Simulation summary

bare Ru(0001) vs. a-Ta2O5 (4.7 OH/nm²), initial uptake of bis(ethylcyclopentadienyl)ruthenium after the inhibitor 3-hexyne (100 Pa; a layer with a one-molecule gap in each cell wherever it stays), precursor partial pressure 10 Pa; transition-state theory on r2SCAN+rVV10 (no better than guessing on published processes) (remark: this method missed its lab check on sticking probabilities; first steps on ideal surfaces, not a film's selectivity; one patch of a glass that a learned potential made; the limits are for a further step that takes 1 s or no time; the slab has a lower form; this approach missed its lab check on selectivity; uptake on Ru(0001) is rough); log10 uptake-rate ratio, Ru(0001) over Ta2O5, at 150 °C (lower bound): -4.3; upper bound for the uptake rate on Ru(0001) relative to that on Ta2O5, as log10, at 150 °C: 5.9
α-quartz silicon(IV) oxide, defect pair of a B substitutional on Si and an O-site vacancy, total magnetic moment 0 μB for q = +1 and 1 μB for q = 0, metastable configuration at q = 0; r2SCAN (remark: such values missed their lab check); E(q = +1, Req of q = 0) − E(q = +1, Req of q = +1): 2.89 eV
monoclinic ZrO2 (P21/c), C on Zr's site; HSE06 (remark: this charge state isn't settled); minimum C–O interatomic distance in charge state 0: 1.27 Å; distance of the C atom from the lattice site, charge 0: 1.31 Å; minimum C–O interatomic distance in charge state -2: 1.33 Å; distance of the C atom from the lattice site, charge -2: 0.93 Å
a-InGaZnO (In:Ga:Zn = 1:2:1), Ga atom (bonded to 4 O; 3.49 Å from the defect) at an O vacancy (charge +2; the missing O was bonded to 1 In, 1 Ga and 1 Zn; nearest metals Zn at 2.1 Å, Ga at 2.7 Å, In at 2.9 Å, Zn at 3.4 Å and Ga at 3.5 Å); r2SCAN (remark: not checked against measurements; a learned potential made the glass; includes a lasting rearrangement of the glass; without the cell's charged background, about 0.2 eV higher per unit of positive charge; with the core hole its sign may differ); initial-state Ga 1s core-level binding energy shift relative to the Ga average in the defect-free film: -0.01 eV; defect-induced initial-state shift in the Ga 1s binding energy of the same atom: -0.11 eV
amorphous-phase InGaZnO4, In atom (neighbours O at 2.07, 2.09, 2.19, 2.20 and 2.21 Å; nearest metal In at 3.23 Å; 2.36 Å from the defect) at an O vacancy (charge +2; the missing O was bonded to 1 In, 2 Ga and 1 Zn; nearest metals Ga at 2.3 Å, In at 2.4 Å, Ga at 2.5 Å, Ga at 2.8 Å and Zn at 2.9 Å); r2SCAN (remark: such values missed their lab check, which had only other elements; a learned potential made the glass); quadrupole coupling constant C_Q of ¹¹⁵In: 296 MHz; ηQ: 0.22
hafnium(III) nitride (#225), randomly distributed B_N substitutional defects, 12.0 defects per 100 lattice sites, i.e. 24% of the N sublattice, static lattice, directionally averaged; LDA + Kubo-Greenwood on PBEsol geometries (remark: not checked against measurements); ρ_res: 28.8 μΩ·cm; residual resistivity per unit defect concentration: 2.4 μΩ cm per % of sites
gaseous GaOF, name: fluorooxogallium; ωB97M-V//ωB97X-D3(BJ); positive-ion energy change on relaxing from the neutral's geometry: -0.22 eV; E(anion, optimized) − E(anion, neutral geometry): -0.84 eV
bare TiN(100), reaction InMe3 → InMe2* + Me* (InMe3 = trimethylindium), 1.16 nm² cell; RPBE//r2SCAN+rVV10 (remark: r2SCAN+rVV10 missed its lab check on barriers; a structure isn't fully relaxed); Ea from the adsorbed state: 0.71 eV; ΔE‡ relative to the separated reactants: 0.89 eV